DFT results

Task: estimate the r²SCAN result for interstitial O near the a-HfO2/a-In2O3 interface (z = 0.3 Å into a-HfO2 (z = 0 at interface 2), bonding neighbors: q = +2, 1 Hf + 2 O, and q = -2, 3 Hf) (remark: one site in one model; one charge is only metastable; not converged with the cell's size; its depth differs with its charge; the same calculation in HSE06 missed its lab check).
Answer: 0/-1 trap level above the valence band edge of amorphous In2O3 1.25 eV

Task: estimate the HSE06 (partly with r2SCAN force constants) + T-matrix result for interstitial Mo in diamond cubic Si (Fd-3m) (neutral) (remark: not checked against measurements; from a small supercell, whose images affect the defect strongly).
Answer: minimum resonant phonon-scattering frequency, sharp or broad, from the phase shifts δ(ω) 6.5 THz

Task: estimate the HSE06 on r2SCAN geometries result for an O atom (bonded to 2 In and 1 Ga; 3.82 Å from the defect) at interstitial H (charge -1; as H on metal; nearest metals Ga at 1.7 Å, In at 1.8 Å, Zn at 3.0 Å, In at 3.0 Å and Zn at 3.1 Å) in amorphous oxide with a metal composition of In:Ga:Zn = 2:1:2 (remark: such values missed their lab check; a learned potential made the glass; usually not the lowest form at this charge; includes a lasting rearrangement of the glass).
Answer: C_Q(¹⁷O) 5.27 MHz

Task: estimate the r²SCAN result for Cl_i diffusion in tetragonal TiAlN2 (I41/amd, No. 141) (at rest Cl takes a site of N and pushes that atom out, at the highest saddle for diffusion in three dimensions, Cl next to 2 Al and 2 Ti and 4 N, host N displaced off the lattice sites).
Answer: partial charge on chlorine from Bader analysis -0.84 e and V_Bader(Cl) 13.5 Å³

Q: What does HSE06 give for a Ga dangling bond (backed by two As and one O) with Si in place of the Ga near the interface of Al2O3 on Ga-terminated GaAs(001) (0.5 Å inside GaAs from interface 2, where its bottom cation-terminated (001) surface meets Al2O3) (remark: one site in one model; this method missed its lab check)?
A: The A_iso(29Si) of the atom with the highest spin population, q = +1 is -588.0 MHz.

Q: What does RPBE-D3//r2SCAN+rVV10 give for HNMe2 adsorbed on AlN(0001), with three F for every four top Al atoms (adsorbed without dissociation, 1.00/nm²) (remark: not checked against measurements; the slab has an unscreened polarization field; a bond of the surface opens)?
A: The adsorption energy, negative when adsorption is favourable is -2.40 eV.

Q: What does r²SCAN give for a Ga atom (bonded to 5 O; 3.72 Å from the defect) at an O vacancy (charge 0; the missing O was bonded to 2 In and 2 Ga; nearest metals Ga at 1.5 Å, In at 1.8 Å, In at 2.2 Å, Ga at 2.5 Å and Ga at 3.7 Å) in amorphous In-Ga oxide (In:Ga = 1:2) (remark: not checked against measurements; a learned potential made the glass; with the core hole its sign may differ)?
A: The Ga 1s binding energy shift in the initial-state approximation, relative to the Ga mean in the pristine film is -0.07 eV and the initial-state ΔBE(Ga 1s) vs. the same atom without the defect is -0.01 eV.

Task: estimate the harmonic transition-state theory on optB88-vdW//rev-vdW-DF2 result for the reaction Ru(Me-amd)2(CO)2* → Ru(Me-amd)2(CO)* + CO* on Ru(0001) precovered with 23.9 B per nm² (1.59 nm² cell, Me-amd: N,N'-dimethylacetamidinate) (remark: the same calculation in rev-vdW-DF2 missed its lab check on clean surfaces' barriers; the surface itself rearranges; the barrier may be too high, as the path starts above the reactants' lowest state; the search may have missed a lower arrangement of the layer; may be too fast, as any rise to the separated fragments isn't counted).
Answer: log10(kf/s⁻¹) at 200 °C -17.4, log10(kf/s⁻¹) at 300 °C -12.2 and log10(kf/s⁻¹) at 400 °C -8.5

Q: What does DD-PBE0 on HSE06 geometries give for N at the O position complexed with Y at the Zr position in monoclinic zirconium(IV) oxide (P21/c, No. 14) (charge +3, spin 1/2, on the O site with 3 Zr at a mean 2.09 Å, about C1 symmetry, nucleus: O with 1 N at 1.34 Å and 3 Zr at 2.28 to 2.58 Å, 1.34 Å from the atom with the most spin)?
A: The isotropic ¹⁷O HFCC is -19.8 MHz, the uniaxial hyperfine constant b of the oxygen-17 nucleus (A∥ = a + 2b) is -32.7 MHz, the ¹⁷O NQCC is -11.4 MHz and the spin density integrated over the atom's Voronoi cell is 0.175 electrons.

Q: What does r²SCAN give for an O atom (bonded to 1 In, 1 Ga and 1 Zn at 1.82 to 2.03 Å) in amorphous oxide with a metal composition of In:Ga:Zn = 3:2:1 (melt-quench model no. 8, without defects) (remark: such values missed their lab check; a learned potential made the glass)?
A: The C_Q(¹⁷O) is 4.20 MHz and the asymmetry parameter η of the electric field gradient tensor is 0.29.

Task: estimate the optB88-vdW on rev-vdW-DF2 geometries result for an ordered monolayer of the phosphonic acid C4H11O3P (R-PO(OH)2 → RPO3* + H2, R = butyl) on clean gold (111) surface (surface density 4.58 molecules per nm², 1 in each cell) (remark: not checked against measurements; without the herringbone reconstruction).
Answer: monolayer formation energy per molecule from the uncoated substrate and the vapor (negative values favorable) 0.79 eV

Q: What does HSE06-D3(BJ)//r2SCAN+rVV10 with a ωB97M-V cluster correction give for the etch step (*N)2(*NH)Sn(NH2) + HCl(g) → (*N)2(*NH)SnCl + NH3(g) (HCl replacing NH2; Sn in place of the reacting Si atom) on β-Si3N4(0001) surface with 6.0 NH2 groups and 6.0 NH groups per nm² (in-plane cell area of 1.50 nm²) (remark: r2SCAN+rVV10 missed its lab check on barriers; a higher saddle may lie on the way; the saddle covers only a later part of the step)?
A: The activation energy relative to the start of the reaction path is 0.29 eV and the relative TS energy (separated reactants = 0) is -0.79 eV.